Simulation summary

At the PBEsol on rescaled r2SCAN geometries level, an unsupported 1.12-nm-thick nanosheet with (10-10) faces, made of MoP [P-6m2] ([0001] transport at 300 K, 8 atomic planes, top and bottom surfaces differ, upper one terminated by P) (remark: not checked against measurements) shows a width-normalized ballistic conductance of 8.82 G₀/nm, a G_ballistic/A of 0.614 ×10¹⁵ S/m², a ballistic conductance per unit area relative to bulk of 0.809 and a ratio of electrical conductivity to that of the bulk for a common constant relaxation time of 0.447.
According to r2SCAN, an unsupported 1.19-nm-thick nanosheet with (001) faces, made of PtSi [Pnma] ([010] transport at 300 K, 16 atomic layers, two Si-terminated surfaces with an as-cut outer Si–Pt interlayer distance of 0.66 Å) (remark: not checked against measurements) has a ballistic conductance per width G/W at -0.2 eV relative to the Fermi level of 7.89 G₀/nm, a ballistic conductance per width G/W at -0.1 eV relative to the Fermi level of 7.52 G₀/nm, a ballistic conductance per width G/W at +0.1 eV relative to the Fermi level of 6.94 G₀/nm and a ballistic conductance per width G/W at +0.2 eV relative to the Fermi level of 7.55 G₀/nm.
At the RPBE on rescaled r2SCAN geometries level, an unsupported 0.81-nm-thick nanosheet with (110) faces, made of NiAl [Pm-3m] (thickness 4 ML, temperature 300 K, current direction [1-10]) (remark: not checked against measurements) shows a ballistic conductance per width G/W at -0.2 eV relative to the Fermi level of 8.79 G₀/nm, a ballistic conductance per width G/W at -0.1 eV relative to the Fermi level of 10.3 G₀/nm, a ballistic conductance per width G/W at +0.1 eV relative to the Fermi level of 11.5 G₀/nm and a ballistic conductance per width G/W at +0.2 eV relative to the Fermi level of 11.7 G₀/nm.
At the PBEsol on rescaled r2SCAN geometries level, an unsupported 0.68-nm-thick nanosheet with (110) faces, made of WSi2 [I4/mmm] (3-atomic-layer slab, ordered O adsorption on the top side at a coverage of 5.6 × 10¹⁴ atoms/cm², conduction along [1-10] at 300 K) (remark: not checked against measurements) shows a ballistic conductance per width G/W at -0.2 eV relative to the Fermi level of 6.18 G₀/nm, a ballistic conductance per width G/W at -0.1 eV relative to the Fermi level of 6.84 G₀/nm, a ballistic conductance per width G/W at +0.1 eV relative to the Fermi level of 4.53 G₀/nm and a ballistic conductance per width G/W at +0.2 eV relative to the Fermi level of 3.69 G₀/nm.
At the PBEsol on rescaled r2SCAN geometries level, an unsupported 0.88-nm-thick nanosheet with (0001) faces, made of NbSi2 [P6_222] (thickness 4 ML, temperature 300 K, current direction [10-10]) (remark: not checked against measurements) shows a ballistic conductance per width G/W at -0.2 eV relative to the Fermi level of 5.89 G₀/nm, a ballistic conductance per width G/W at -0.1 eV relative to the Fermi level of 6.74 G₀/nm, a ballistic conductance per width G/W at +0.1 eV relative to the Fermi level of 6.84 G₀/nm and a ballistic conductance per width G/W at +0.2 eV relative to the Fermi level of 5.83 G₀/nm.
At the PBEsol on rescaled r2SCAN geometries level, a free-standing 0.71 nm thick (111) film of Al3Sc [Pm-3m] (3 atomic layers, with 3.5 O atoms/nm² adsorbed in an ordered layer on the top face, 300 K, current along [10-1]) (remark: not checked against measurements) shows a width-normalized ballistic conductance of 3.14 G₀/nm, a G_ballistic/A of 0.345 ×10¹⁵ S/m², a ballistic conductance per unit area relative to bulk of 0.599, a ratio of electrical conductivity to that of the bulk for a common constant relaxation time of 0.256 and a ballistic conductance normalised by that of the bare film for the same transport direction of 1.04.
According to RPBE on rescaled r2SCAN geometries, a free-standing 1.1 nm thick (111) film of Rh [Fm-3m] (5 atomic layers, with 8 F atoms/nm² adsorbed in an ordered layer on the top face, 300 K, current along [1-21]) (remark: not checked against measurements) has a ballistic conductance per width G/W at -0.2 eV relative to the Fermi level of 23.9 G₀/nm, a ballistic conductance per width G/W at -0.1 eV relative to the Fermi level of 22.6 G₀/nm, a ballistic conductance per width G/W at +0.1 eV relative to the Fermi level of 21.4 G₀/nm and a ballistic conductance per width G/W at +0.2 eV relative to the Fermi level of 21.6 G₀/nm.
At the r2SCAN level, an unsupported 3.99-nm-thick nanosheet with (111) faces, made of CoSi2 [Fm-3m] ([1-21] transport at 300 K, 39 atomic layers, two Si-terminated surfaces with an as-cut outer Si–Co interlayer distance of 0.77 Å) (remark: not checked against measurements) shows a width-normalized ballistic conductance of 38.8 G₀/nm, a G_ballistic/A of 0.754 ×10¹⁵ S/m², a ballistic conductance per unit area relative to bulk of 0.929 and a ratio of electrical conductivity to that of the bulk for a common constant relaxation time of 0.782.
At the PBEsol on rescaled r2SCAN geometries level, an unsupported 1.78-nm-thick nanosheet with (111) faces, made of Ir [Fm-3m] (thickness 8 ML, temperature 300 K, current direction [10-1]) (remark: not checked against measurements) shows a ballistic conductance per width G/W at -0.2 eV relative to the Fermi level of 42.3 G₀/nm, a ballistic conductance per width G/W at -0.1 eV relative to the Fermi level of 40.7 G₀/nm, a ballistic conductance per width G/W at +0.1 eV relative to the Fermi level of 38.4 G₀/nm and a ballistic conductance per width G/W at +0.2 eV relative to the Fermi level of 37.6 G₀/nm.
According to r2SCAN, an unsupported 0.65-nm-thick nanosheet with (0001) faces, made of Os [P6_3/mmc] (thickness 3 ML, temperature 300 K, current direction [1-100]) (remark: not checked against measurements) has a ballistic conductance per width G/W at -0.2 eV relative to the Fermi level of 10.1 G₀/nm, a ballistic conductance per width G/W at -0.1 eV relative to the Fermi level of 11.7 G₀/nm, a ballistic conductance per width G/W at +0.1 eV relative to the Fermi level of 12.3 G₀/nm and a ballistic conductance per width G/W at +0.2 eV relative to the Fermi level of 12.4 G₀/nm.
According to RPBE on rescaled r2SCAN geometries, an unsupported 0.46-nm-thick nanosheet with (100) faces, made of ZrN [Fm-3m] (thickness 2 ML, temperature 300 K, current direction [001]) (remark: not checked against measurements) has a ballistic conductance per width G/W at -0.2 eV relative to the Fermi level of 6.18 G₀/nm, a ballistic conductance per width G/W at -0.1 eV relative to the Fermi level of 6.86 G₀/nm, a ballistic conductance per width G/W at +0.1 eV relative to the Fermi level of 7.71 G₀/nm and a ballistic conductance per width G/W at +0.2 eV relative to the Fermi level of 8.10 G₀/nm.
At the r2SCAN level, an unsupported 1.13-nm-thick nanosheet with (110) faces, made of MoSi2 [I4/mmm] (5-atomic-layer slab, ordered O adsorption on the top side at a coverage of 5.6 × 10¹⁴ atoms/cm², conduction along [1-10] at 300 K) (remark: not checked against measurements) shows a ballistic conductance per width G/W at -0.2 eV relative to the Fermi level of 2.83 G₀/nm, a ballistic conductance per width G/W at -0.1 eV relative to the Fermi level of 2.57 G₀/nm, a ballistic conductance per width G/W at +0.1 eV relative to the Fermi level of 5.68 G₀/nm and a ballistic conductance per width G/W at +0.2 eV relative to the Fermi level of 5.72 G₀/nm.
According to r2SCAN on rescaled PBEsol geometries, a free-standing 0.8 nm thick (111) film of Co [Fm-3m] (4 atomic layers, 300 K, current along [10-1]) (remark: not checked against measurements; a lower magnetic state may have been missed) has a width-normalized ballistic conductance of 13.1 G₀/nm, a G_ballistic/A of 1.25 ×10¹⁵ S/m², a ballistic conductance per unit area relative to bulk of 0.965, a ratio of electrical conductivity to that of the bulk for a common constant relaxation time of 0.908 and a percentage of ballistic conductance carried by majority-spin electrons of 46 %.
At the PBEsol + non-self-consistent spin-orbit coupling on rescaled r2SCAN geometries level, an unsupported 0.27-nm-thick nanosheet with (11-20) faces, made of Ru [P6_3/mmc] (thickness 2 ML, temperature 300 K, current direction [1-100]) (remark: not checked against measurements; functionals differ widely on its moments) shows a ballistic conductance per width G/W at -0.2 eV relative to the Fermi level of 4.92 G₀/nm, a ballistic conductance per width G/W at -0.1 eV relative to the Fermi level of 4.95 G₀/nm, a ballistic conductance per width G/W at +0.1 eV relative to the Fermi level of 3.27 G₀/nm and a ballistic conductance per width G/W at +0.2 eV relative to the Fermi level of 2.54 G₀/nm.
At the PBEsol on rescaled r2SCAN geometries level, an unsupported 1.1-nm-thick nanosheet with (100) faces, made of Mo [Im-3m] (thickness 7 ML, temperature 300 K, current direction [001]) (remark: not checked against measurements; functionals differ widely on its moments) shows a width-normalized ballistic conductance of 15.8 G₀/nm, a G_ballistic/A of 1.12 ×10¹⁵ S/m², a ballistic conductance per unit area relative to bulk of 0.854 and a ratio of electrical conductivity to that of the bulk for a common constant relaxation time of 0.460.
According to r2SCAN, an unsupported 1.79-nm-thick nanosheet with (100) faces, made of NiSi2 [Fm-3m] (13 atomic planes, both outermost planes Si, [001] transport at 300 K) (remark: not checked against measurements) has a width-normalized ballistic conductance of 13.5 G₀/nm, a G_ballistic/A of 0.583 ×10¹⁵ S/m², a ballistic conductance per unit area relative to bulk of 1.12 and a ratio of electrical conductivity to that of the bulk for a common constant relaxation time of 1.11.
According to r2SCAN, an unsupported 2.83-nm-thick nanosheet with (110) faces, made of CuAl2 [I4/mcm] ([001] transport at 300 K, 27 atomic layers, two Al-terminated surfaces with an as-cut outer Al–Cu interlayer distance of 0.77 Å) (remark: not checked against measurements) has a width-normalized ballistic conductance of 36.4 G₀/nm, a G_ballistic/A of 0.997 ×10¹⁵ S/m², a ballistic conductance per unit area relative to bulk of 0.894 and a ratio of electrical conductivity to that of the bulk for a common constant relaxation time of 0.784.
At the PBEsol on rescaled r2SCAN geometries level, an unsupported 1.3-nm-thick nanosheet with (100) faces, made of TiSi [Pnma] ([001] transport at 300 K, 16 atomic layers, two Ti-terminated surfaces with an as-cut outer Ti–Si interlayer distance of 0.86 Å) (remark: not checked against measurements; very sensitive to the Fermi level) shows a width-normalized ballistic conductance of 3.52 G₀/nm, a G_ballistic/A of 0.211 ×10¹⁵ S/m², a ballistic conductance per unit area relative to bulk of 0.858 and a ratio of electrical conductivity to that of the bulk for a common constant relaxation time of 0.484.
At the RPBE on rescaled PBEsol geometries level, an unsupported 1.13-nm-thick nanosheet with (111) faces, made of Pt [Fm-3m] (thickness 5 ML, temperature 300 K, current direction [10-1]) (remark: not checked against measurements) shows a width-normalized ballistic conductance of 27.5 G₀/nm, a G_ballistic/A of 1.85 ×10¹⁵ S/m², a ballistic conductance per unit area relative to bulk of 0.920 and a ratio of electrical conductivity to that of the bulk for a common constant relaxation time of 0.690.
At the r2SCAN level, an unsupported 0.64-nm-thick nanosheet with (110) faces, made of IrAl [Pm-3m] (3-atomic-layer slab, ordered F adsorption on the top side at a coverage of 7.9 × 10¹⁴ atoms/cm², conduction along [1-10] at 300 K) (remark: not checked against measurements) shows a ballistic conductance per width G/W at -0.2 eV relative to the Fermi level of 4.75 G₀/nm, a ballistic conductance per width G/W at -0.1 eV relative to the Fermi level of 4.43 G₀/nm, a ballistic conductance per width G/W at +0.1 eV relative to the Fermi level of 3.07 G₀/nm and a ballistic conductance per width G/W at +0.2 eV relative to the Fermi level of 2.81 G₀/nm.
According to RPBE on rescaled r2SCAN geometries, an unsupported 2.99-nm-thick nanosheet with (100) faces, made of Nb [Im-3m] (thickness 18 ML, temperature 300 K, current direction [011]) (remark: not checked against measurements) has a width-normalized ballistic conductance of 51.0 G₀/nm, a G_ballistic/A of 1.31 ×10¹⁵ S/m², a ballistic conductance per unit area relative to bulk of 0.716 and a ratio of electrical conductivity to that of the bulk for a common constant relaxation time of 0.622.
At the r2SCAN level, an unsupported 0.4-nm-thick nanosheet with (010) faces, made of Ru2Si [Pnma] (thickness 2 ML, temperature 300 K, current direction [001]) (remark: not checked against measurements; very sensitive to the Fermi level) shows a width-normalized ballistic conductance of 1.28 G₀/nm, a G_ballistic/A of 0.247 ×10¹⁵ S/m², a ballistic conductance per unit area relative to bulk of 0.457 and a ratio of electrical conductivity to that of the bulk for a common constant relaxation time of 0.400.
At the RPBE on rescaled r2SCAN geometries level, a free-standing 0.63 nm thick (110) film of RuAl [Pm-3m] (3 atomic layers, 300 K, current along [1-10]) (remark: not checked against measurements) shows a ballistic conductance per width G/W at -0.2 eV relative to the Fermi level of 7.51 G₀/nm, a ballistic conductance per width G/W at -0.1 eV relative to the Fermi level of 7.17 G₀/nm, a ballistic conductance per width G/W at +0.1 eV relative to the Fermi level of 7.23 G₀/nm and a ballistic conductance per width G/W at +0.2 eV relative to the Fermi level of 6.85 G₀/nm.
According to PBEsol on rescaled r2SCAN geometries, an unsupported 0.64-nm-thick nanosheet with (001) faces, made of TiSi2 [Fddd] (lattice parameters ordered a < b < c, thickness 3 atomic layers, top face covered with an ordered layer of adsorbed hydrogen at 5.1 atoms/nm², [1-10] transport at 300 K) (remark: not checked against measurements) has a width-normalized ballistic conductance of 3.00 G₀/nm, a G_ballistic/A of 0.366 ×10¹⁵ S/m², a ballistic conductance per unit area relative to bulk of 0.585, a ratio of electrical conductivity to that of the bulk for a common constant relaxation time of 0.310 and a ballistic conductance normalised by that of the bare film for the same transport direction of 0.718.
At the PBEsol + non-self-consistent spin-orbit coupling on rescaled r2SCAN geometries level, an unsupported 0.69-nm-thick nanosheet with (100) faces, made of NbAs [I4_1md] (thickness 4 ML, temperature 300 K, current direction [001]) (remark: not checked against measurements; a slightly lower magnetic state may exist) shows a ballistic conductance per width G/W at -0.2 eV relative to the Fermi level of 0.820 G₀/nm, a ballistic conductance per width G/W at -0.1 eV relative to the Fermi level of 1.35 G₀/nm, a ballistic conductance per width G/W at +0.1 eV relative to the Fermi level of 2.30 G₀/nm and a ballistic conductance per width G/W at +0.2 eV relative to the Fermi level of 2.48 G₀/nm.
At the PBEsol on rescaled r2SCAN geometries level, an unsupported 0.44-nm-thick nanosheet with (11-20) faces, made of WC [P-6m2] (thickness 3 ML, temperature 300 K, current direction [0001]) (remark: not checked against measurements; functionals differ widely on its moments) shows a ballistic conductance per width G/W at -0.2 eV relative to the Fermi level of 6.28 G₀/nm, a ballistic conductance per width G/W at -0.1 eV relative to the Fermi level of 7.14 G₀/nm, a ballistic conductance per width G/W at +0.1 eV relative to the Fermi level of 5.92 G₀/nm and a ballistic conductance per width G/W at +0.2 eV relative to the Fermi level of 6.31 G₀/nm.
At the PBEsol on rescaled r2SCAN geometries level, an unsupported 0.42-nm-thick nanosheet with (0001) faces, made of VSi2 [P6_222] (thickness 2 ML, temperature 300 K, current direction [10-10]) (remark: not checked against measurements) shows a width-normalized ballistic conductance of 2.17 G₀/nm, a G_ballistic/A of 0.399 ×10¹⁵ S/m², a ballistic conductance per unit area relative to bulk of 0.941, a ratio of electrical conductivity to that of the bulk for a common constant relaxation time of 1.36 and a proportion of the ballistic conductance G_bal in the spin channel with the higher transmission of 50 %.
According to PBEsol on rescaled r2SCAN geometries, a free-standing 0.75 nm thick (101) film of Mo2N [I41/amd] (12 atomic layers, both faces Mo-terminated and cut 0.94 Å above the next Mo/N layer, 300 K, current along [010]) (remark: not checked against measurements) has a width-normalized ballistic conductance of 5.02 G₀/nm, a G_ballistic/A of 0.522 ×10¹⁵ S/m², a ballistic conductance per unit area relative to bulk of 0.547 and a ratio of electrical conductivity to that of the bulk for a common constant relaxation time of 0.387.
At the PBEsol on rescaled r2SCAN geometries level, an unsupported 3.1-nm-thick nanosheet with (100) faces, made of Au [Fm-3m] (thickness 15 ML, temperature 300 K, current direction [011]) (remark: not checked against measurements) shows a width-normalized ballistic conductance of 34.6 G₀/nm, a G_ballistic/A of 0.877 ×10¹⁵ S/m², a ballistic conductance per unit area relative to bulk of 0.955 and a ratio of electrical conductivity to that of the bulk for a common constant relaxation time of 0.912.
At the PBEsol on rescaled r2SCAN geometries level, a free-standing 1.24 nm thick (111) film of Cu [Fm-3m] (6 atomic layers, with 9 H atoms/nm² adsorbed in an ordered layer on the top face, 300 K, current along [10-1]) (remark: not checked against measurements) shows a width-normalized ballistic conductance of 13.6 G₀/nm, a G_ballistic/A of 0.855 ×10¹⁵ S/m², a ballistic conductance per unit area relative to bulk of 0.722, a ratio of electrical conductivity to that of the bulk for a common constant relaxation time of 0.513 and a ballistic conductance normalised by that of the bare film for the same transport direction of 0.702.
At the RPBE on rescaled r2SCAN geometries level, an unsupported 0.82-nm-thick nanosheet with (110) faces, made of RuSi [Pm-3m] (thickness 4 ML, temperature 300 K, current direction [1-10]) (remark: not checked against measurements) shows a width-normalized ballistic conductance of 6.65 G₀/nm, a G_ballistic/A of 0.618 ×10¹⁵ S/m², a ballistic conductance per unit area relative to bulk of 1.40 and a ratio of electrical conductivity to that of the bulk for a common constant relaxation time of 0.806.
At the PBEsol on rescaled r2SCAN geometries level, an unsupported 0.72-nm-thick nanosheet with (0001) faces, made of TaN [P-6m2] (5-atomic-layer slab, Ta termination on both surfaces, ordered Cl overlayer adsorbed on the upper one at a coverage of 6.7 atoms/nm², 300 K, current ∥ [11-20]) (remark: not checked against measurements; a slightly lower magnetic state may exist; the adsorbed atoms are so close that they probably repel and overlap) shows a width-normalized ballistic conductance of 4.58 G₀/nm, a G_ballistic/A of 0.494 ×10¹⁵ S/m², a ballistic conductance per unit area relative to bulk of 10.6 and a ratio of electrical conductivity to that of the bulk for a common constant relaxation time of 9.11.